compound  case  functional  remark  shortest nonbonded distance from adsorbate N to surface Cl [Å]  largest change in N-O bond length on adsorption [Å]  largest change in N-N bond length on adsorption [Å]
N$_2$O/Si(100)-(2×1)-Cl (one Cl bonded to each dimer atom)  coverage 0.85 per nm², intact  r²SCAN+rVV10  at best metastable, as a reacted form is lower in r2SCAN+rVV10  3.38  0.001  0.000